β-Si3N4(0001) covered with NH2 (6.0 nm⁻²) and NH (6.0 nm⁻²), band of the Si-N stretch of NH bonded to Ru and Si (one mode per cell) at the reacting site after the step N-H* + RuCp2 → N-Ru(C5H5)* + CpH, in-plane cell area of 1.5 nm² by DFT (PBEsol) (remark: not checked against measurements; the product may have lower forms) => infrared intensity (per cell, field normal to the surface) 33 km/mol
an extra F atom in amorphous Ru50Ta50, mean over cells, most stable site half filled in equilibrium with ideal F2 gas by RPBE on rescaled r2SCAN geometries (remark: not checked against measurements; a learned potential made the glass) => log10 of the gas pressure in bar (25 °C) -43.7, log10 of the gas pressure in bar (100 °C) -33.2, log10 of the gas pressure in bar (400 °C) -14.7
amorphous mixed oxide of indium, gallium and zinc in the atomic proportions 3:1:1, O atom (bonded to 2 In and 1 Zn; to 2 In and 2 Zn without the defect; 3.00 Å from the defect) at an O vacancy holding one H (charge -1; as H on metal; the missing O was bonded to 2 In and 2 Zn; nearest metals Zn at 1.7 Å, In at 2.2 Å, Zn at 2.3 Å, In at 2.6 Å and Zn at 3.7 Å) by HSE06 on r2SCAN geometries (remark: such values missed their lab check; a learned potential made the glass; it may ionize in a larger cell; metals trap two of the electrons, and in HSE06 such forms are almost never as stable as charge +1) => quadrupole coupling C_Q of ¹⁷O 4.62 MHz
In-Ga-O in the amorphous phase (In:Ga at. ratio 2:1), O atom (bonded to 2 In and 2 Ga; 3.49 Å from the defect) at an O vacancy holding one H (charge +1; as H on metal; the missing O was bonded to 1 In and 2 Ga; nearest metals Ga at 1.8 Å, Ga at 2.0 Å, In at 2.6 Å, In at 3.3 Å and In at 3.3 Å) by DFT (r2SCAN) (remark: not checked against measurements; a learned potential made the glass; without the cell's charged background, about 0.2 eV higher per unit of positive charge; with the core hole its sign may differ) => initial-state O 1s binding-energy shift (relative to its element's mean in the defect-free film) 0.28 eV, initial-state O 1s binding-energy shift (relative to the same atom without the defect) 0.15 eV
4H-SiC, C_i-P_C complex, hexagonal C site, spin moment 1 μB in charge state 0 and 0 μB in charge state -1 by HISS + one-dimensional multiphonon theory with HSE06 coupling (remark: such values missed their lab check badly, and real capture can be far faster) => direct multiphonon capture cross-section at 300 K (electron capture at charge 0) 2.4e-16 cm²
clean gold (111) surface, ordered monolayer of the carboxylic acid C13H23F3O2 (R-COOH → RCOO* + ½ H2, R = 12,12,12-trifluorododecyl), packing density 3.92 molecules/nm², 2 per supercell by optB88-vdW on rev-vdW-DF2 geometries (remark: not checked against measurements; noisy by about 0.05 eV; without the herringbone reconstruction) => work function of the uncoated surface 5.51 eV
O_i near the a-HfO2/1L-MoS2 interface, 0.1 Å into the monolayer MoS2 from interface 1, bonded to 1 S at charge 0, bonded to 1 H + 1 Hf at charge -2 by TASK (remark: one site in one model; a metastable level in HSE06; the defect moves or rebonds away from this site; the same calculation in HSE06 missed its lab check) => transition level above valence band of monolayer MoS2 (-1/-2) 0.97 eV
diamond(100)-(2×1), with one H on each dimer atom, after replacing 7.9 H per nm² by Br, reaction H(surface) + HBr(g) → Br(surface) + H2(g), surface area of 1.01 nm² per cell by r2SCAN+rVV10 (remark: this method missed its lab check on metals) => mean reaction energy (from zero up to this coverage) 0.78 eV, mean reaction energy (from 4.0 per nm² up to this coverage) 1.01 eV
normal Si-O bond near the interface of HfO2/SiO2 on Si0.75Ge0.25(001) strained to the lattice constant of Si, 1.7 Å into the amorphous SiO2 from interface 1, the upper (001) face of Si0.75Ge0.25 against SiO2, total charge 0, reaction: among the atoms of Si-O + H2O, a step that breaks Hf-O and O-H and forms O-H and Si-O by HISS (remark: one path at one site in one model; a more direct path may be much lower; an end point may not be fully relaxed; not checked against measurements) => forward barrier 3.18 eV, reverse barrier 0.65 eV
In substituting for Hf near the a-HfO2/a-InGa3Zn2O8 interface, interface 2, depth 5.7 Å into a-HfO2, 7 oxygen neighbors by hybrid DFT (HSE06) (remark: one site in one model; includes a wider rearrangement of the stack; involves a charge at which the stack's own anions bond to each other; not converged with the cell's size; this method missed its lab check; includes rebonding) => mass-weighted displacement ΔQ between the charge states (+1/-1) 18.8 amu^½ Å
amorphous In-Ga-Zn oxide (In:Ga:Zn = 1:3:6), Zn atom (bonded to 4 O; 2.89 Å from the defect) at interstitial H (charge +1; as a hydroxyl; nearest metals Zn at 2.3 Å, Zn at 2.4 Å, Zn at 2.8 Å, Zn at 2.9 Å and In at 2.9 Å) by LAK on r2SCAN geometries (remark: such values missed their lab check; a learned potential made the glass) => quadrupole coupling C_Q of ⁶⁷Zn -20.9 MHz
TiN [Fm-3m], Sc migration by the vacancy mechanism, on Ti's site, paired with a vacancy of Ti by DFT (r2SCAN) (remark: not checked against measurements) => solute-vacancy binding energy (positive if they attract) 0.02 eV
amorphous mixed oxide of indium, gallium and zinc in the atomic proportions 5:1:6, Zn atom (bonded to 4 O at 1.92 to 2.15 Å), melt-quench model no. 7, without defects by HSE06 on r2SCAN geometries (remark: such values missed their lab check; a learned potential made the glass) => quadrupole coupling C_Q of ⁶⁷Zn -24.0 MHz
amorphous mixed oxide of indium, gallium and zinc in the atomic proportions 1:2:1, Ga atom (bonded to 5 O; 3.93 Å from the defect) at an O vacancy (charge +2; the missing O was bonded to 2 In, 1 Ga and 1 Zn; nearest metals Ga at 2.1 Å, In at 2.3 Å, Zn at 2.6 Å, In at 3.1 Å and Zn at 3.3 Å) by DFT (r2SCAN) (remark: such values missed their lab check; a learned potential made the glass) => quadrupole coupling C_Q of ⁷¹Ga -27.7 MHz, field-gradient asymmetry η 0.27
Si,Sn-codoped polar orthorhombic HfO2 (Pca2₁) with 6.25% Si and 6.25% Sn on the cation sites, fully relaxed, one Hf28Si2Sn2O64 special quasirandom structure (SQS), single-domain, x_1 along the long axis and x_3 along P, with P referenced to fluorite by DFT (r2SCAN) (remark: not checked against measurements; the polar phase is strongly distorted; uncertain, as one strain is very soft) => piezoelectric constant d33 -9.0 pm/V, piezoelectric constant d31 -21.1 pm/V, piezoelectric constant d32 4.6 pm/V, piezoelectric constant d15 -29.1 pm/V, piezoelectric constant d24 6.9 pm/V
gaseous SnCl3(NSi2H6), name: trichloro(disilylamido)tin by G0W0@ωB97X-D3(BJ)//ωB97X-D3(BJ) (remark: not checked against measurements) => binding energy of occupied level 2 (counted from the highest, with levels of like energy grouped) 12.1 eV, binding energy of occupied level 3 (counted from the highest, with levels of like energy grouped) 12.6 eV, binding energy of occupied level 4 (counted from the highest, with levels of like energy grouped) 12.8 eV, binding energy of occupied level 5 (counted from the highest, with levels of like energy grouped) 12.9 eV, binding energy of occupied level 6 (counted from the highest, with levels of like energy grouped) 13.5 eV, binding energy of occupied level 7 (counted from the highest, with levels of like energy grouped) 13.6 eV